Calculated properties

Crystal, Symmetry, System, Method, Mean outward shift of the defect site's first shell of neighbours [Å], Largest shift of a host atom [Å]
Pb8S5Se3, Pm, "neutral Pb-on-S antisite (site 1 of 5), 32-atom cell", r2SCAN meta-GGA, 0.123, 0.234
Cd6ZnSe3Te4, P1, "neutral cadmium vacancy (site 3 of 6), cell size N_atoms = 28", r2SCAN meta-GGA, -0.145, 0.190